## InGa3P4 [Cm], (010) surface, 3.9 Å film
PBE+D3(BJ) results
remark: doubtful: it includes the strain energy of another functional's geometry
surface energy γ: 0.76 J/m²

## NiCuAl(100) surface [I4mm], 7.3-Å-thick slab
PET-OMat-S (machine-learned potential) results
surface energy γ: 1.92 J/m²

## K2NiF4-type Sr₂FeO₄(001) surface, 6.2-Å-thick slab
PBE results
surface energy γ: 0.52 J/m²

## ordered Al₀.₇₅Ga₀.₂₅P(010) surface [Cm], 5.8-Å-thick slab
PET-MAD-S 1.6 (machine-learned potential) results
surface energy γ: 0.94 J/m²

## Nb2Mn [P-3m1], (0001) surface, 11.4 Å film
LDA results
remark: doubtful: it includes the strain energy of another functional's geometry
surface energy γ: 2.66 J/m²

## GeTe(101̄0) surface [P6₃/mmc], 14.7-Å-thick slab
PBEsol results
surface energy γ: 0.34 J/m²

## MoPt₂(001) surface [Immm], 8.3-Å-thick slab
MEAM (force field) results
surface energy γ: 2.64 J/m²

## ZnSnSb2 [I-42d], (110) surface, 6.7 Å film
PET-OMat-S (machine-learned potential) results
surface energy γ: 0.43 J/m²

## CdIn [Cmmm], (010) surface, 18.9 Å film
revPBE results
remark: doubtful: it includes the strain energy of another functional's geometry
surface energy γ: 0.27 J/m²

## In₂Te₂S(010) surface [Cm], 6.4-Å-thick slab
LDA results
remark: doubtful: it includes the strain energy of another functional's geometry
surface energy γ: 0.43 J/m²

## HfSiO4 [Cmmm], (010) surface, 6.5 Å film
PBEsol results
surface energy γ: 1.10 J/m²

## ZrHf3O8 [Cmmm], (100) surface, 3.4 Å film
r2SCAN+D3(BJ)-ATM results
remark: doubtful: it includes the strain energy of another functional's geometry
surface energy γ: 2.37 J/m²

## TiTa₂Nb₂N₅(100) surface [C2/m], 6.9-Å-thick slab
PBEsol results
surface energy γ: 2.02 J/m²

## β-Si₃N₄(0001) surface [P6₃/m], 4.4-Å-thick slab
LDA results
remark: doubtful: it includes the strain energy of another functional's geometry
surface energy γ: 3.24 J/m²
experiment: Si3N4 (phase not stated): mean surface energy = 1.8 J/m² (clean powder)

## CdO(110) surface [Fm3̄m], 5.0-Å-thick slab
BLYP results
remark: doubtful: it includes the strain energy of another functional's geometry
surface energy γ: 0.96 J/m²
experiment: CdO (Fm-3m): mean surface energy = 0.5 J/m² (rough surface enthalpy from heat of dissolution of powder, heat of solution calorimetry)

## Hf₄NiP(101) surface [P4/mcc], 6.0-Å-thick slab
PBEsol results
surface energy γ: 2.09 J/m²

## Nb(001) surface, 13.2-Å-thick slab
rev-vdW-DF2 results
remark: doubtful: it includes the strain energy of another functional's geometry
surface energy γ: 2.58 J/m²
experiment: Nb (Im-3m): mean surface energy = 2.1 J/m² (high temperature, near melting point)

## Pt2Ga3 [P-3m1], (0001) surface, 15.7 Å film
PET-MAD-S 1.6 (machine-learned potential) results
surface energy γ: 1.25 J/m²

## Fe₅Co(010) surface [Cmmm], 17.9-Å-thick slab
BLYP results
remark: doubtful: it includes the strain energy of another functional's geometry
surface energy γ: 2.00 J/m²

## W₂MoSi₆(001) surface [C222], 6.6-Å-thick slab
PBE results
remark: doubtful: it includes the strain energy of another functional's geometry
surface energy γ: 2.06 J/m²

## L11 NiCu(101̄0) surface, 5.0-Å-thick slab
SevenNet-l3i5 (machine-learned potential) results
surface energy γ: 1.83 J/m²

## LiB₂C₄(010) surface [Amm2], 7.9-Å-thick slab
PET-OMAD-S (machine-learned potential) results
surface energy γ: 3.79 J/m²

## cubic SrF2 [Fm-3m], (110) surface, 8.2 Å film
SevenNet-0 (machine-learned potential) results
surface energy γ: 0.61 J/m²
experiment: SrF2 (fluorite, Fm-3m): surface energy = 0.26 J/m² (controlled cleavage)

## Hf₂NiCu(010) surface [Amm2], 4.8-Å-thick slab
PBEsol results
surface energy γ: 2.07 J/m²